Calculated properties

- AB-type thermal ALD of Rh on Rh(100) (A = CpRh(CO)2, B = NH3), doses: 10 Pa for 2 s then 100 Pa for 10 s, with 5 s purges: a mean-field microkinetic model on r2SCAN+rVV10//rev-vdW-DF2 (worse than guessing on published processes) (remark: this model missed its lab check; the precursor already loosens a ligand as it lands; the model has no sink for the precursor's carbon, so any that stays limits growth; saturation is unsure, as dense layers rebuild the surface; no growth of Rh, with solid C favoured; that may be false, as this functional puts deposition too far uphill) net Rh growth per cycle (100 °C) 0.028 atoms/nm², net Rh growth per cycle (200 °C) 0.00 atoms/nm², net Rh growth per cycle (300 °C) 0.00 atoms/nm², net Rh growth per cycle (400 °C) 0.052 atoms/nm²
- V_O+NH defect near the interface of a-SiO2 on β-Ga2O3(-201), 1.0 Å on the β-Ga2O3 side of interface 1: TASK (remark: one site in one model; the passivant doesn't stay bonded at the defect; includes a wider rearrangement of the stack; an unsure charge correction; the same calculation in HSE06 missed its lab check) transition level above valence band of β-Ga2O3 (+6/0) 0.73 eV